DFT results

A neutral O vacancy in K$_2$TiO$_3$ [Pnma, #62] was studied in r²SCAN+rVV10, where its change in total supercell magnetisation on introducing a vacancy equals 0.00 Bohr magnetons.
Within HSE06, as a correction to r²SCAN+rVV10, the (010) facet of Cu$_2$MgGeTe$_3$S [Cm, #8] (against: water) is found to have an IP_HSE06 of 5.60 eV and an EA (HSE06) of 4.41 eV.
Within r²SCAN (on a learned potential's structures, which DFT didn't relax again where its forces were small, with any size correction from that potential's own relaxations), α-Bi$_2$Ti$_4$O$_{11}$ (remark: here with no correction for the supercell's size) is found to have a 3D O vacancy migration barrier of 1.07 eV.
Within r2SCAN, the (131) facet of Zr$_4$GaN$_2$ [Cmcm, #63] is found to have a γ$_{surf}$ of 1.93 J m⁻².
TmNb$_2$B$_6$ [P6/mmm, #191] was studied in r2SCAN, where its ΔH$_f$ equals -0.81 eV/atom.
The (001) facet of Mg$_{12}$CdZn$_{23}$O$_{36}$ [Cm, #8] was studied in r2SCAN, where its γ$_{surf}$ equals 1.15 J m⁻².
Within PBEsol, FeB-type HfSi [Pnma, #62] is found to have a magnetic moment of 0.00 μ_B/atom.
CuGa2SbTe2 [I-4m2] was studied in r2SCAN, where its magnetic moment equals 0.00 μ_B/atom.
The (041) facet of Ca$_5$Ga$_2$As$_6$ [Pbam, #55] was studied in r2SCAN, where its work function Φ equals 4.12 eV.
In$_3$AsS$_3$ [Cm, #8] was studied in the study of doping limits (r²SCAN+rVV10, against HSE06's band edges), where its n-type doping limit below the conduction band minimum equals -0.098 eV.
Interstitial Cu in SbAs3Te6 [P21/m] was studied in a hydrogen-like model (on r²SCAN+rVV10's band mass) (remark: a hydrogen-like estimate), where its donor transition level below the conduction band minimum equals 0.00 eV and its depth of the defect's deepest level from the nearer band edge equals 0.00 eV.
Within r2SCAN, the (011) facet of La$_3$PdCu$_3$ [Cmcm, #63] is found to have a γ$_{surf}$ of 0.98 J m⁻².